Simulation summary

Within HSE06 ΔSCF on r2SCAN+rVV10 geometries, a surface Zr atom (bonded to 6 O, and to F of the adsorbate; 1.5 Å below the adsorbate-free surface's top heavy atom) beside intact adsorbed ClF3 on monoclinic ZrO2(-111) hydroxylated to 4.5 bridged OH groups/nm² (coverage 0.75 per nm²) (remark: its lab check passed, but had no case like this; its calibration, in a metal, may not carry over; at best metastable, as a reacted form is lower; less sure for a transition metal in a compound) is found to have a core-level Zr 3d5/2 binding energy (from the vacuum level of the adsorbate-free surface, calibrated to one measured line) of 186.07 eV.